First-principles data

With HSE, we obtain for ZrGe (Cmcm) (-3% biaxial strain in the (001) plane) a DOS within ~0.2 eV of E$_F$ of 0.273 states/eV per atom, a Fermi velocity averaged over the Fermi surface of 4.387 10⁵ m/s, a total energy per atom referenced to zero strain of 27.11 meV atom⁻¹ and an avg. in-plane stress (+ = tension) of -8.102 GPa.
With HSE, we obtain for hexagonal Mn$_3$N (P$\bar{6}$m2) a calculated E$_g$ of 0.0 eV.
Calculations on In3GaAs3Sb (Pm) (-1.5% uniaxial strain along [001]) with SOGGA11 (remark: without LO-TO splitting) yield a top zone-centre optical mode of 243 cm-1.
Calculations on rhombohedral Al$_2$NP (R3m) (-3% biaxial strain in the (0001) plane) with HSE yield a calculated E$_g$ of 0.0 eV.
Calculations on monoclinic Sn$_3$Si$_3$GeC$_3$ (Cm) with MACE-MPA-0 (machine-learned potential) yield a K$_0$ of 93 GPa.
With bond-order (force field), we obtain for wurtzite gallium arsenide (-1.5% biaxial strain in the (11-20) plane, other dimensions held) a total energy per atom referenced to zero strain of 5.867 meV atom⁻¹ and an avg. in-plane stress (+ = tension) of -2.837 GPa.
Calculations on tetragonal GaCd$_2$NaSe$_4$ (I$\bar{4}$2m) with rVV10 yield a calculated E$_g$ of 0.9 eV.
Calculations on trigonal Zr$_3$S$_2$Se$_2$Te$_2$ (P3m1) with r2SCAN+rVV10 (remark: without LO-TO splitting) yield a top zone-centre optical mode of 302 cm-1.
Calculations on Na3LiSn2O6 (P1) with GGA-PBEsol yield a formation energy from the elements of -1.7 eV per atom.
Calculations on ZrRuPdGa (F-43m) with GGA-PBEsol yield a density ρ of 9.814 g/cm3, an average nearest-neighbour interatomic distance of 2.725 Å, an a of 6.294 Å and a mean Pd-site bond distance (CN = 8) of 2.725 Å.
Calculations on monoclinic Ti$_4$PAsBiSb (P2/m) with r²SCAN yield a density ρ of 6.782 g/cm3, an average nearest-neighbour interatomic distance of 2.547 Å, an a of 6.483 Å, a unit-cell edge length b of 3.690 Å, a unit-cell parameter c of 6.775 Å and a conventional unit-cell parameter β of 108.4 deg.
Calculations on BaMgAu2Zn2 (P-3m1) (on the lattice of BaMgAu2Al2) with r²SCAN yield a resistivity ρ at 300 K of 23 uOhm cm.
Calculations on orthorhombic CdCu$_2$GeTe$_2$Se$_2$ (Fmm2) with PBEsol+D3 yield a DOS within ~0.4 eV of E$_F$ of 0.154 states/eV per atom.
Calculations on hexagonal Al$_2$GaLa$_2$Ge (P$\bar{6}$m2) (+0.5% biaxial strain in the (0001) plane) with SevenNet-0 (machine-learned potential) yield a lowest q = 0 optical phonon frequency ν$_{opt}$ (minus sign if imaginary) of 53.91 cm-1.
Calculations on trigonal Zn$_2$Ag$_2$SrBa (P$\bar{3}$m1) with PET-OMAD-S (machine-learned potential) yield a polycrystalline shear modulus in the Voigt-Reuss-Hill approximation of 17.33 GPa, a Young's modulus E in the Hill approximation of 45.18 GPa, an elastic tensor component C$_{11}$ of 75.14 GPa, an elastic tensor component C$_{12}$ of 42.09 GPa, an elastic tensor component C$_{13}$ of 19.80 GPa and an elastic tensor component C$_{33}$ of 48.64 GPa.
With DFT-LDA, we obtain for trigonal RuPbTeO$_6$ (P312) a maximum site-projected spin moment of 1.357 μB.
Calculations on monoclinic Ag$_2$SrBaS$_2$Se (Cm) (at 2 GPa) with HSE12 yield a calculated smallest valence-to-conduction band gap at the same k-point of 2.311 eV.
With PET-MAD-S 1.6 (machine-learned potential), we obtain for trigonal GaB$_2$NAs$_2$ (P3m1) an atomic volume of 13 A^3/atom.
Calculations on CdBe5S4Te2 (P3m1) with r²SCAN yield a density ρ of 3.974 g/cm3, an average nearest-neighbour interatomic distance of 2.215 Å, an a of 3.740 Å, a unit-cell parameter c of 18.66 Å and a mean Be-site bond distance (CN = 4) of 2.278 Å.
With r²SCAN, we obtain for monoclinic Ga$_4$Se$_3$S$_2$ (C2/m) a DOS within ~0.2 eV of E$_F$ of 0.188 states/eV per atom.
With PET-OMat-S (machine-learned potential), we obtain for orthorhombic SnTaTi$_2$ (Cmcm) an atomic volume of 18 A^3/atom.
Calculations on K2GaF5 (P4/mmm) with SG4 (remark: doubtful) yield a direction-averaged hole mass m$_h$ (harmonic mean) of 4.201 mₑ.
Calculations on tetragonal Ba$_2$STe (P4/mmm) with HSE yield an atomic volume of 39 A^3/atom.
Calculations on TiPtSi (F-43m) (at 6 GPa) with DFT-LDA yield a calculated smallest valence-to-conduction band gap at the same k-point of 1.685 eV.